DFT results

Ra3CdNb2O9 (P-3m1) was studied in DFT (r2SCAN), where its mean Bader effective charge Q_B of Ra equals 1.64 e, its mean Bader effective charge Q_B of Cd equals 1.33 e, its mean Bader effective charge Q_B of Nb equals 2.80 e and its mean Bader effective charge Q_B of O equals -1.32 e. Within r2SCAN+rVV10, the Ba-Pd-Pt-Bi compound Ba2PdPt3Bi4 (P-4m2, #115) is found to have a mean Bader effective charge Q_B of Ba of 1.31 e, a mean Bader effective charge Q_B of Pd of -0.52 e, a mean Bader effective charge Q_B of Pt of -1.02 e and a mean Bader effective charge Q_B of Bi of 0.24 e. Within r2SCAN+U, Cd2Ni6O18PbTe3 (P63/m, #176) is found to have a mean Bader effective charge Q_B of Pb of 1.50 e, a mean Bader effective charge Q_B of Cd of 1.40 e, a mean Bader effective charge Q_B of Ni of 1.33 e, a mean Bader effective charge Q_B of Te of 3.37 e and a mean Bader effective charge Q_B of O of -1.25 e. Within DFT (r2SCAN), C2DyKO6 (C2/c, #15) is found to have a mean Bader effective charge Q_B of K of 0.89 e, a mean Bader effective charge Q_B of Dy of 2.32 e, a mean Bader effective charge Q_B of C of 2.37 e and a mean Bader effective charge Q_B of O of -1.32 e. Within DFT (r2SCAN), the Th-Co-Sn compound ThCo2Sn2 (P4/nmm, #129) is found to have a mean Bader effective charge Q_B of Th of 1.75 e, a mean Bader effective charge Q_B of Co of -0.56 e and a mean Bader effective charge Q_B of Sn of -0.31 e. Within r2SCAN+rVV10, cesium lanthanum yttrium sulfide (Cs3LaY2S6) (C2/m, #12) is found to have a mean Bader effective charge Q_B of Cs of 0.79 e, a mean Bader effective charge Q_B of La of 1.92 e, a mean Bader effective charge Q_B of Y of 2.04 e and a mean Bader effective charge Q_B of S of -1.39 e. cesium magnesium chromium fluoride (CsMgCrF6) (P312, #149) was studied in r2SCAN+U, where its mean Bader effective charge Q_B of Cs equals 0.95 e, its mean Bader effective charge Q_B of Mg equals 1.79 e, its mean Bader effective charge Q_B of Cr equals 2.05 e and its mean Bader effective charge Q_B of F equals -0.80 e. Within r2SCAN+U, thallium lead plutonium bromide (TlPb2PuBr8) (P2/m, #10) is found to have a mean Bader effective charge Q_B of Tl of 0.71 e, a mean Bader effective charge Q_B of Pb of 1.24 e, a mean Bader effective charge Q_B of Pu of 1.96 e and a mean Bader effective charge Q_B of Br of -0.64 e.